Calculated properties

With r²SCAN with spin–orbit coupling + Boltzmann transport with a constant mean free path, we obtain for rhombohedral Ni₃Se₂ (DFT-r2SCAN optimised crystal structure) (remark: the same calculation in r2SCAN missed its lab check) a low-field Hall coefficient R_0 for H ∥ a at T = 295 K of -1.05 ×10⁻¹⁰ m³/C, an ordinary Hall coefficient R_0 in the low-field limit (T = 295 K, H ∥ c, negative for electrons) of -1.30 ×10⁻¹⁰ m³/C and a direction-averaged initial slope dρ_H/dB of the ordinary Hall resistivity at 295 K (negative if electron-like) of -1.13 ×10⁻¹⁰ m³/C.